| crystal | case | functional | remark | result |
|---|---|---|---|---|
| bare TiN(100) slab | reaction [C4H9S]* + Co(CO)3(NO) → [C4H9S]Co(CO)2(NO)* + CO at a full inhibitor layer of butanethiol (bound by BuSH → C4H9S* + ½ H2; 5.6 per nm²), in-plane cell area 1.78 nm² | rev-vdW-DF2//r2SCAN+rVV10 | not checked against measurements; other bonds change too; the reference layer relaxed to a lower form | reaction energy (from the separated reactants to the separated products) 2.65 eV |
| amine-functionalized monoclinic HfO2(001) bearing 3.8 bridging NH2 and 3.8 bridging OH groups per square nanometer | reaction O-H* + MoOCl4 → O-MoOCl3* + HCl, 1.06 nm² surface unit cell, gas-phase pressure of 10 Pa | transition-state theory on optB88-vdW//r2SCAN+rVV10 | r2SCAN+rVV10 missed its lab check on sticking probabilities; a higher saddle may lie on the way; an unconfirmed saddle; from a constrained structure, not a true saddle; the slab has a lower form; with estimated vibrations | Arrhenius activation energy of the reaction from the adsorbed state (250 °C) 0.08 eV; log10 of the rate constant of the reaction from the adsorbed state in s⁻¹ (250 °C) 12.1; log10 of the reaction probability per collision (250 °C) 0.0 |